Crystal; Symmetry; Case; Theory; Remark; Result; measured
CoOsBaO6; P312, trigonal; -; DFT-r2SCAN; -; "a 5.085 Å; cell length c 5.646 Å; ρ 6.339 g/cm³; ⟨dNN⟩ 1.966 Å; shortest interatomic distance 1.875 Å"; -
ordered Zr0.25Ti0.75Pd3; P4/mmm, tetragonal; neutral Pd vacancy defect (site 2 of 5), 32-atom cell; DFT-PBEsol; -; near-Fermi-level density of states (DOS, window half-width ≈ 0.4 eV) 0.835 states/eV per atom; -
SnWSe4; P2/m; -; HLE17; -; near-Fermi-level density of states (DOS, window half-width ≈ 0.4 eV) 0.476 states/eV per atom; -
ZnIr3Fe2(101) surface; P4/mmm, tetragonal; 10.4 Å film; DFT (LDA); -; total magnetic moment per atom 0.74 μ_B/atom; -
GaRhSr2(11-20) surface; R3m, rhombohedral; 10.7 Å film; DFT-HSE06; -; near-Fermi-level density of states (DOS, window half-width ≈ 0.2 eV) 0.577 states/eV per atom; -
TiHfCd2O6; R3, rhombohedral; -; DFT-r2SCAN; -; volume 12.5 A^3/atom; -
FeRuSi; Cmcm, orthorhombic; -; TM; doubtful: it includes the strain energy of another functional's geometry; E_f -0.46 eV atom⁻¹; -
V2CuAl; P4/mmm; -; DFT-r2SCAN; -; near-Fermi-level density of states (DOS, window half-width ≈ 0.4 eV) 0.797 states/eV per atom; -
IrZrAs; P31m, trigonal; Si atom occupying an As lattice site (next to 3 Ir and 6 Zr), 1 in 9; PET-OMat-S (machine-learned potential); -; substitutional energy -0.69 eV; -
H4NI; P4/nmm; -; HSE06+D3; -; calculated Eg 4.80 eV; -
B20 CoSi; -; Ag atom occupying a Si lattice site, 12.5% Ag; r2SCAN+rVV10; -; calculated occupied-unoccupied gap 0.000 eV; -
Ca3N2(11-20) surface; P-3m1, trigonal; 11.5 Å film; DFT-r2SCAN; -; calculated Eg 1.06 eV; bulk Ca3N2 (α, anti-bixbyite, Ia-3): band gap = 1.55 eV